First-principles data

At the r²SCAN level, TaN (P6̄m2, no. 187) (WC-type structure, in uniaxial strain normal to (10-10), lateral lattice held) shows an energy relative to the unstrained structure at 18% tensile strain of 508.9 meV atom⁻¹, an energy relative to the unstrained structure at 21% tensile strain of 639.9 meV atom⁻¹ and an energy relative to the unstrained structure at 24% tensile strain of 764.9 meV atom⁻¹.
According to optB88-vdW//rev-vdW-DF2, Ni(111) with adsorbed CH₂CH (remark: the same calculation in rev-vdW-DF2 missed its lab check) has a formation energy relative to CH₄(g) and H₂(g) of 1.88 eV.
At the HSE06 on r2SCAN+rVV10 geometries level, tetragonal P42/nmc Hf₀.₅Zr₀.₅O₂ with La substituting 6.25% of the cation sites and F substituting 3.12% of the anion sites (stress-free, one quasi-random Hf15Zr15La2O62F2 cell) (remark: the same calculation in r2SCAN+rVV10 missed its lab check) shows an energy above the polar orthorhombic phase (Pca2_1) of 42.7 meV per formula unit.
At the ωB97M-V//ωB97X-D3(BJ) level, the gas-phase dissociation c-C4HF7 → c-C4F7 + H (parent molecule: heptafluorocyclobutane) (remark: not checked against measurements) shows a ΔE_diss(0 K) of 4.20 eV.
According to r²SCAN, the N-for-O substitution in amorphous In-Zn oxide with 1 In to every 1 Zn (at an O site originally bonded to Zn at 1.93 Å, In at 2.11 Å, In at 2.13 Å, In at 2.62 Å) (remark: a learned potential made the glass; not checked against measurements, and a related check on crystals missed; the RPA puts such levels lower in energy; one site in one model) has an E_c − ε(+1/-1) of 0.44 eV.
At the DD-PBE0 level, an H-occupied O vacancy in amorphous In-Ga oxide with In:Ga = 1:2 (mean over sites, Fermi level at the conduction band minimum, against ½O2 and ½H2) (remark: a learned potential made the glass; not checked against measurements) shows an energy required to form the defect in charge state +1 of 3.90 eV.
At the r2SCAN molecular dynamics level, one impact of a neutral 5 eV H atom on monolayer of MoS2 (incident along the normal, aimed at a point 0.1 Å from the highest Mo atom, on a line that passes 1.77 Å from S at the top and 1.80 Å from S at the top, slab at 0 K) (remark: one trajectory, not a mean) shows a H projectile depth at deepest penetration (from the topmost host atom, positive downward) of 0.45 Å, a minimum over time of the distance from the projectile to the nearest Mo atom of 1.12 Å, a minimum over time of the distance from the projectile to the nearest S atom of 1.67 Å, a peak recoil kinetic energy of any single S atom in the slab of 0.05 eV and a peak recoil kinetic energy of any single Mo atom in the slab of 0.22 eV.
According to HSE06-D3(BJ)//r2SCAN+rVV10, the reaction O-H* + Hf(MeCp)2Me(OMe) → O-Hf(MeCp)2Me* + MeOH (Hf(MeCp)2Me(OMe) = methoxo(methyl)bis(methylcyclopentadienyl)hafnium) on amorphous Ta₂O₅ with 4.7×10¹⁴ OH/cm² (1.27 nm² cell) (remark: not checked against measurements; one patch of a glass that a learned potential made; the slab has a lower form) has a ΔE_rxn (separated reactants → adsorbed products) of -1.54 eV, a ΔE_r for non-interacting reactants going to non-interacting products of -1.47 eV and a ΔE_des (gaseous product) of 0.07 eV.